Simulation summary

compound	space group	case	functional	result
CrB-type niobium monoboride	-	p-type conduction	HSE06 with spin–orbit coupling	absolute Seebeck coefficient S(T = 600 K) at doping level N = 1e+18 cm⁻³ -21 uV/K; absolute Seebeck coefficient S(T = 600 K) at doping level N = 1e+19 cm⁻³ -21 uV/K; absolute Seebeck coefficient S(T = 600 K) at doping level N = 1e+20 cm⁻³ -21 uV/K; absolute Seebeck coefficient S(T = 600 K) at doping level N = 1e+21 cm⁻³ -23 uV/K
orthorhombic lanthanum aluminum sulfide La₃AlS₆	#36	at T = 300 K	r2SCAN+rVV10	wavenumber below which modes carry 50% of the heat in a polycrystal with 100 nm grains 46 1/cm; wavenumber below which modes carry 90% of the heat in a polycrystal with 100 nm grains 126 1/cm
monoclinic Sr₂GaGeN	#11	at T = 600 K	r2SCAN	κ_L along a in a single 100 nm grain 1.3 W/(m K); κ_L ∥ b (within one 100 nm grain) 2.2 W/(m K); κ_L along c in a single 100 nm grain 0.95 W/(m K)
orthorhombic rubidium erbium zinc telluride RbErZnTe₃	#63	-	r2SCAN+rVV10	rms atomic displacement of rubidium per Cartesian direction at 0 K 0.057 angstrom; rms atomic displacement of erbium per Cartesian direction at 0 K 0.038 angstrom; rms atomic displacement of zinc per Cartesian direction at 0 K 0.051 angstrom; rms atomic displacement of tellurium per Cartesian direction at 0 K 0.041 angstrom